Calculated properties

Q: What does r2SCAN meta-GGA give for the Cs2CrO4 (210) surface (space group #62) (without spin polarization)?
A: The γ_surf is 0.25 J m⁻².

Task: estimate the the Boltzmann equation for a metal (r2SCAN, scaled by Ziman's formula, with PBEsol's spin-orbit correction) result for Sc3Bi2Te (space group #139).
Answer: Ziman resistivity ρ_e-ph at T = 77 K 5.27 μΩ·cm

Task: estimate the r2SCAN with the coupling to phonons result for Tb5AsSe5 (space group C2/m).
Answer: electronic heat capacity coefficient calculated with r2SCAN, after any correction for spin-orbit interaction 8.91 mJ/(mol K²)

Task: estimate the r2SCAN, with independent particles result for Ta5Nb5Mo2 (space group #12).
Answer: optical constant k of the film at 193 nm 3.07, optical constant n of the film at a wavelength of 193 nm 1.06 and layer thickness d (OD = 3, λ = 193 nm) 36 nm

Task: estimate the r2SCAN+rVV10, for the best-conducting or the mean polarisation result for TlNb6Te3S5 (space group #174) (remark: above a zero of ε1 at 0.65 eV that is too damped to count).
Answer: energy of the first plasmon for the polarisation of highest conductivity or averaged over polarisations 20.36 eV

Q: What does r2SCAN meta-GGA give for Th3CoPd2 (space group #11)?
A: The imaginary part of the interband dielectric function averaged over 800–2500 nm is 53.2, the average 700–1350 nm optical absorption per particle volume for a small spherical nanoparticle in water is 4.1 μm² per μm³ and the average 400–700 nm optical absorption per particle volume for a small spherical nanoparticle in water is 15.6 μm² per μm³.

Q: What does r2SCAN meta-GGA give for DyNi2Ga (space group #33)?
A: The shear modulus is 42 GPa and the modulus of elasticity in tension is 114 GPa.

Q: What does r2SCAN meta-GGA give for ScInS3 (space group #141)?
A: The r2SCAN electronic dielectric constant is 6.30.

Task: estimate the r2SCAN+U result for LiGdMo2O8 (space group P2/c).
Answer: lowest optical phonon frequency 18 cm⁻¹

Q: What does r2SCAN meta-GGA give for the (11-2) surface of Ni7PdSi8 (space group P-1) (no spin)?
A: The vacuum work function is 5.08 eV.

Q: What does r2SCAN meta-GGA give for stannite-type CuZn2InSe4?
A: The ΔE_f is -0.70 eV/atom.

Task: estimate the r2SCAN meta-GGA result for SrLa4Al4TiO15 (space group #51).
Answer: net spin moment 0.00 Bohr magnetons per atom

Q: What does r2SCAN+rVV10 give for SrNiAs2 (space group Cmcm)?
A: The middle principal plasma frequency normalised by the highest is 0.83, the total solar absorptance of a smooth, flat surface is 45 % and the visible light transmission (VLT) at 10 nm film thickness is 36.6 %.

Q: What does r2SCAN+rVV10 give for the P4S3 (010) surface (space group #62)?
A: The γ_surf is 0.14 J m⁻².

Task: estimate the r2SCAN meta-GGA result for Sr2Ni5Zn5 (space group #47).
Answer: 300 K resistivity of 8-nm-wide square nanowires from r2SCAN, corrected for spin-orbit interaction where applicable 12.5 μΩ·cm, Drude relaxation time at 300 K (r2SCAN, with any spin-orbit correction) 15.5 fs, phonon-limited resistivity at 77 K from the Ziman formula (r2SCAN, including any spin-orbit correction) 2.85 μΩ·cm, r²SCAN intraband plasma frequency with spin-orbit coupling correction, if any 4.37 eV, temperature coefficient of the phonon-limited resistivity at 300 K (r2SCAN, with any spin-orbit correction) 0.355 % per K and resistivity along the most resistive direction divided by that along the least resistive (r²SCAN, any spin-orbit correction included) 4.18

Q: What does r2SCAN meta-GGA give for the MgZr8 (110) surface (space group #139)?
A: The γ_surf is 1.44 J m⁻².